Simulation summary

| Formula | Symmetry | Case | Theory | Remark | Result |
|---|---|---|---|---|---|
| BaGa4O7 | C2/c | temperature: 300 | HSE | - | lattice thermal conductivity along the most conductive direction at 300 K from the Boltzmann transport equation with HSE06 6.71 W/(m·K); Tr(κ_L)/3 of the isotope-pure crystal at 300 K from the phonon Boltzmann equation with HSE06 5.11 W/(m·K); Γ_4ph/Γ_total of heat-carrying modes (300 K, BTE, HSE06) 9.4 %; mean free path above which phonons carry half of the heat at 300 K (Boltzmann transport, HSE06) 58.8 nm; phonon thermal conductivity along a at 300 K from the BTE with HSE06 force constants 4.37 W/(m·K); bb component of the lattice thermal conductivity tensor at 300 K (BTE with HSE06 force constants) 4.22 W/(m·K) |
| MnZrO3 | R3c, no. 161 | temperature: 300 | HSE | without scattering by spins | lattice thermal conductivity along the most conductive direction at 300 K from the Boltzmann transport equation with HSE06 7.36 W/(m·K); Tr(κ_L)/3 of the isotope-pure crystal at 300 K from the phonon Boltzmann equation with HSE06 6.89 W/(m·K); phonon thermal conductivity along a at 300 K from the BTE with HSE06 force constants 6.61 W/(m·K); bb component of the lattice thermal conductivity tensor at 300 K (BTE with HSE06 force constants) 6.61 W/(m·K); c-axis κ_l at T = 300 K obtained by solving the BTE at the HSE06 level 7.36 W/(m·K) |
| CaAl2SiN4 | I-42m | temperature: 300 | HSE | - | lattice thermal conductivity along the most conductive direction at 300 K from the Boltzmann transport equation with HSE06 43.97 W/(m·K); Tr(κ_L)/3 of the isotope-pure crystal at 300 K from the phonon Boltzmann equation with HSE06 40.40 W/(m·K); Γ_4ph/Γ_total of heat-carrying modes (300 K, BTE, HSE06) 4.9 %; mean free path above which phonons carry half of the heat at 300 K (Boltzmann transport, HSE06) 103.0 nm; phonon thermal conductivity along a at 300 K from the BTE with HSE06 force constants 43.97 W/(m·K); bb component of the lattice thermal conductivity tensor at 300 K (BTE with HSE06 force constants) 43.97 W/(m·K) |
| CaY2Te4 | P2/m, no. 10 | - | HSE | - | lattice thermal conductivity along the most conductive direction at 300 K from the Boltzmann transport equation with HSE06 3.93 W/(m·K) |
| K2NaBP2 | C2/m, no. 12 | - | HSE | - | lattice thermal conductivity along the most conductive direction at 300 K from the Boltzmann transport equation with HSE06 0.98 W/(m·K) |
| copper selenophosphate | I-42m, no. 121 | temperature: 300 | HSE | - | lattice thermal conductivity along the most conductive direction at 300 K from the Boltzmann transport equation with HSE06 2.55 W/(m·K); Tr(κ_L)/3 of the isotope-pure crystal at 300 K from the phonon Boltzmann equation with HSE06 2.41 W/(m·K); Γ_4ph/Γ_total of heat-carrying modes (300 K, BTE, HSE06) 15.0 %; mean free path above which phonons carry half of the heat at 300 K (Boltzmann transport, HSE06) 78.3 nm; phonon thermal conductivity along a at 300 K from the BTE with HSE06 force constants 2.33 W/(m·K); bb component of the lattice thermal conductivity tensor at 300 K (BTE with HSE06 force constants) 2.33 W/(m·K) |
| orthorhombic lanthanum borate | - | - | HSE | - | lattice thermal conductivity along the most conductive direction at 300 K from the Boltzmann transport equation with HSE06 3.20 W/(m·K) |
| CdGeAsP | I212121 | - | HSE | - | lattice thermal conductivity along the most conductive direction at 300 K from the Boltzmann transport equation with HSE06 9.75 W/(m·K) |
| jeppeite (potassium hexatitanate) | - | - | HSE | - | lattice thermal conductivity along the most conductive direction at 300 K from the Boltzmann transport equation with HSE06 5.36 W/(m·K) |
| Gd3CuO6 | P-1, no. 2 | temperature: 300, grain: 20 | HSE | without scattering by spins | lattice thermal conductivity along the most conductive direction at 300 K from the Boltzmann transport equation with HSE06 3.88 W/(m·K); Tr(κ_L)/3 of the isotope-pure crystal at 300 K from the phonon Boltzmann equation with HSE06 3.43 W/(m·K); phonon thermal conductivity along a at 300 K from the BTE with HSE06 force constants 3.70 W/(m·K); bb component of the lattice thermal conductivity tensor at 300 K (BTE with HSE06 force constants) 3.60 W/(m·K); c-axis κ_l at T = 300 K obtained by solving the BTE at the HSE06 level 2.93 W/(m·K) |
| CuZnGaSe3 | Cm | - | HSE | - | lattice thermal conductivity along the most conductive direction at 300 K from the Boltzmann transport equation with HSE06 7.61 W/(m·K) |
| Y3AlO6 | Cmc21, no. 36 | - | HSE | - | lattice thermal conductivity along the most conductive direction at 300 K from the Boltzmann transport equation with HSE06 5.88 W/(m·K) |
| Mg2InAsN4 | Pmn21, no. 31 | - | HSE | - | lattice thermal conductivity along the most conductive direction at 300 K from the Boltzmann transport equation with HSE06 43.44 W/(m·K) |
| Sc2GeO5 | C2/c, no. 15 | temperature: 300 | HSE | - | lattice thermal conductivity along the most conductive direction at 300 K from the Boltzmann transport equation with HSE06 10.73 W/(m·K); Tr(κ_L)/3 of the isotope-pure crystal at 300 K from the phonon Boltzmann equation with HSE06 9.92 W/(m·K); Γ_4ph/Γ_total of heat-carrying modes (300 K, BTE, HSE06) 3.0 %; mean free path above which phonons carry half of the heat at 300 K (Boltzmann transport, HSE06) 81.7 nm |
| LaYV2O8 | I-4m2, no. 119 | - | HSE | - | lattice thermal conductivity along the most conductive direction at 300 K from the Boltzmann transport equation with HSE06 6.78 W/(m·K); Δκ_L/κ_L from natural to isotopically pure composition (HSE06, 300 K) 0.1 % |
| CaAu2O4 | I41/a, no. 88 | temperature: 300 | HSE | - | lattice thermal conductivity along the most conductive direction at 300 K from the Boltzmann transport equation with HSE06 10.10 W/(m·K); Tr(κ_L)/3 of the isotope-pure crystal at 300 K from the phonon Boltzmann equation with HSE06 9.40 W/(m·K); Γ_4ph/Γ_total of heat-carrying modes (300 K, BTE, HSE06) 4.6 %; mean free path above which phonons carry half of the heat at 300 K (Boltzmann transport, HSE06) 58.9 nm; phonon thermal conductivity along a at 300 K from the BTE with HSE06 force constants 9.02 W/(m·K); bb component of the lattice thermal conductivity tensor at 300 K (BTE with HSE06 force constants) 9.02 W/(m·K) |
| LiGe2N3 | Cmc21, no. 36 | temperature: 300 | HSE | - | lattice thermal conductivity along the most conductive direction at 300 K from the Boltzmann transport equation with HSE06 56.73 W/(m·K); Tr(κ_L)/3 of the isotope-pure crystal at 300 K from the phonon Boltzmann equation with HSE06 53.75 W/(m·K); Γ_4ph/Γ_total of heat-carrying modes (300 K, BTE, HSE06) 2.5 %; mean free path above which phonons carry half of the heat at 300 K (Boltzmann transport, HSE06) 170.2 nm; phonon thermal conductivity along a at 300 K from the BTE with HSE06 force constants 37.63 W/(m·K); bb component of the lattice thermal conductivity tensor at 300 K (BTE with HSE06 force constants) 50.07 W/(m·K) |
| MgZn2BeO4 | Pmn21, no. 31 | temperature: 300 | HSE | - | lattice thermal conductivity along the most conductive direction at 300 K from the Boltzmann transport equation with HSE06 24.14 W/(m·K); Tr(κ_L)/3 of the isotope-pure crystal at 300 K from the phonon Boltzmann equation with HSE06 23.41 W/(m·K); Γ_4ph/Γ_total of heat-carrying modes (300 K, BTE, HSE06) 4.0 %; mean free path above which phonons carry half of the heat at 300 K (Boltzmann transport, HSE06) 134.2 nm; phonon thermal conductivity along a at 300 K from the BTE with HSE06 force constants 24.14 W/(m·K); bb component of the lattice thermal conductivity tensor at 300 K (BTE with HSE06 force constants) 19.27 W/(m·K) |
| YGaN2 | Pmc21, no. 26 | - | HSE | - | lattice thermal conductivity along the most conductive direction at 300 K from the Boltzmann transport equation with HSE06 20.90 W/(m·K); Δκ_L/κ_L from natural to isotopically pure composition (HSE06, 300 K) 0.86 % |
| Y2ZrO5 | Pnma, no. 62 | - | HSE | - | lattice thermal conductivity along the most conductive direction at 300 K from the Boltzmann transport equation with HSE06 7.30 W/(m·K) |
| monoclinic Cu2SiS3 | - | - | HSE | - | lattice thermal conductivity along the most conductive direction at 300 K from the Boltzmann transport equation with HSE06 3.31 W/(m·K) |
| calcium ferrite-type CaAl2O4 | - | - | HSE | - | lattice thermal conductivity along the most conductive direction at 300 K from the Boltzmann transport equation with HSE06 21.46 W/(m·K) |
| CaAs2O6 | P-31m, no. 162 | temperature: 300 | HSE | - | lattice thermal conductivity along the most conductive direction at 300 K from the Boltzmann transport equation with HSE06 23.18 W/(m·K); Tr(κ_L)/3 of the isotope-pure crystal at 300 K from the phonon Boltzmann equation with HSE06 18.14 W/(m·K); Γ_4ph/Γ_total of heat-carrying modes (300 K, BTE, HSE06) 3.8 %; mean free path above which phonons carry half of the heat at 300 K (Boltzmann transport, HSE06) 39.3 nm; phonon thermal conductivity along a at 300 K from the BTE with HSE06 force constants 23.18 W/(m·K); bb component of the lattice thermal conductivity tensor at 300 K (BTE with HSE06 force constants) 23.18 W/(m·K) |
| Cu2MgSiSeS3 | Cm | temperature: 300 | HSE | - | lattice thermal conductivity along the most conductive direction at 300 K from the Boltzmann transport equation with HSE06 5.21 W/(m·K); Tr(κ_L)/3 of the isotope-pure crystal at 300 K from the phonon Boltzmann equation with HSE06 4.97 W/(m·K); Γ_4ph/Γ_total of heat-carrying modes (300 K, BTE, HSE06) 12.9 %; mean free path above which phonons carry half of the heat at 300 K (Boltzmann transport, HSE06) 130.6 nm; phonon thermal conductivity along a at 300 K from the BTE with HSE06 force constants 5.10 W/(m·K); bb component of the lattice thermal conductivity tensor at 300 K (BTE with HSE06 force constants) 5.21 W/(m·K) |